F on O's site in amorphous InGaZnO4 of low density (4.75 g/cm³) (at an O site originally bonded to Ga at 1.83 Å, In at 2.10 Å, In at 2.21 Å, Fermi level at the conduction band minimum, against ½F2 and ½O2) was studied in DD-PBE0 (remark: a learned potential made the glass; not checked against measurements; one site in one model), where its defect formation energy, q = +1 equals 0.08 eV.

Within ωB97M-V//ωB97X-D3(BJ), the gas-phase dissociation Rh(MeCp)(CO)2⁺ → Rh(MeCp)(CO) + CO⁺ (remark: not checked against measurements; a ground state's spin is unsure) is found to have a dissociation energy D_0 of 9.21 eV.

Within r²SCAN+rVV10, the 2H polytype of MoTe$_{2}$ (P63/mmc) with tantalum replacing 12.5% of the molybdenum (1.6×10²¹ dopant atoms per cm³) (bulk layered crystal, periodic array of neutral dopants, at the undoped r2SCAN+rVV10 lattice, site symmetry -6m2) (remark: not checked against measurements; the moment in the relaxation may come from a coarse k-mesh) is found to have a total magnetization per dopant atom of 0.24 Bohr magnetons.

Within rev-vdW-DF2, an ordered monolayer of the alcohol C8H18O (R-OH → RO* + H*, R = octyl, H* on a surface anion) on bare (0001) surface of α-Al$_{2}$O$_{3}$ (grafting density 5.11 molecules/nm², 1 per simulation cell) (remark: not checked against measurements) is found to have a monolayer formation energy per molecule from the uncoated substrate and the vapor (negative values favorable) of -2.25 eV and a reaction energy per unit area relative to the uncoated surface and gas-phase molecules (negative = favorable) of -11.5 eV/nm².

Within PBEsol, La,Gd-codoped polar orthorhombic (Pca2_1) HfO$_{2}$ with La on 3.12% and Gd on 3.12% of the cation sites and compensating vacancies on 1.56% of the O sites (zero stress, one Hf$_{30}$LaGdO$_{63}$ special quasirandom structure (SQS)) is found to have a ⟨ε^S⟩, static relative permittivity of 22.8, a static dielectric constant along the long a axis at fixed strain of 20.6, a constant-strain static dielectric constant, b-axis component of 24.4 and an ε$_{cc}$(0) at fixed strain, c being the polar axis of 23.5.

Within PBE0-D3(BJ)//ωB97X-D3(BJ), the dissociative attachment process e + MoCl$_{2}$Br$_{2}$ → Br + MoCl$_{2}$Br⁻ in the gas phase (remark: not checked against measurements) is found to have a thermochemical reaction threshold ΔE(0 K) of 0.38 eV.

The reaction Ga(CH3)3(g) + H* → Ga(CH3)2* + CH4(g) (exchange with a surface group; the molecule's C atom bonds to the surface group's H atom, and the rest of the molecule stays on the surface) at a surface N atom on H-terminated AlN(000$\bar{1}$) (H on 3 of every 4 surface atoms, 1.00 nm² slab cell) was studied in HSE06-D3(BJ)//r²SCAN+rVV10 (remark: not checked against measurements), where its adsorption energy before reaction (negative if bound) equals -1.92 eV, its energy of the separated products relative to the separated reactants equals -1.17 eV and its E$_{rxn}$ with the gaseous product still adsorbed, relative to the separated reactants equals -1.08 eV.

Within harmonic transition-state theory on r²SCAN+rVV10//rev-vdW-DF2, cyclo[CH(O)CH$_{2}$CH$_{2}$CHCHCH]* + O* → cyclo[CCH(O)CH$_{2}$CH$_{2}$CHCH]* + OH* on Ru(10$\bar{1}$1) (remark: the same calculation in rev-vdW-DF2 missed its lab check on barriers) is found to have a log10 of the forward rate coefficient in s⁻¹ per surface site at 200 °C, for unit coverages of the reactants of 0.2, a log10 of the forward rate coefficient in s⁻¹ per surface site at 300 °C, for unit coverages of the reactants of 2.5, a log10 of the forward rate coefficient in s⁻¹ per surface site at 400 °C, for unit coverages of the reactants of 4.1 and a log10 of the site-normalized backward rate constant in s⁻¹ at unit coverages, 300 °C of 3.9.

Within r²SCAN on HSE06 geometries, Na incorporated on the Hf sublattice (NaHf) in monoclinic HfO$_{2}$ [P2$_{1}$/c, no. 14] (charge -2, spin 1/2, about C1 symmetry, nucleus: O with 1 O at 2.15 Å and 4 Hf at 2.19 to 2.31 Å, 2.15 Å from the atom with the most spin) (remark: this charge is never the stable one) is found to have a nuclear quadrupole coupling constant of ¹⁷O of -4.26 MHz and an atomic spin population (Voronoi partitioning) of 0.279 electrons.

Within r²SCAN-D4//ωB97X-D3(BJ) (ωB97X-V for some structures), the gas-phase oxidative addition Ru(PhEt) + CH3OH → RuH(CH3O)(PhEt) (PhEt: ethylbenzene) (remark: the same calculation in ωB97M-V missed its lab check on activation energies) is found to have an enthalpy barrier at 298 K with respect to the free reactants on the singlet potential energy surface of -36.4 kJ/mol.

one Ir atom on a free-standing 1H-WSe$_{2}$ sheet with a WSe3 vacancy complex cut from the top side, three Se neighbours of the missing W being absent (at the site where it settles coming from above, 77 atoms per repeat unit of the sheet) was studied in r²SCAN+rVV10, where its HOMO level, with the atom-side vacuum level as zero equals -5.14 eV and its LUMO energy relative to the vacuum level on the atom's side equals -4.76 eV.

Within r²SCAN on r²SCAN+rVV10 geometries, a surface W atom (bonded to 10 W, and to O and C of the adsorbate; 0.2 Å above the adsorbate-free surface's top heavy atom) beside intact adsorbed CO2 on clean (110) surface of tungsten (surface coverage 0.88 nm⁻²) (remark: at best metastable, as a reacted form is lower) is found to have a Bader effective charge of tungsten in the ground state of 0.44 e and a Bader charge of W with the core hole (hole charge included) of -0.12 e.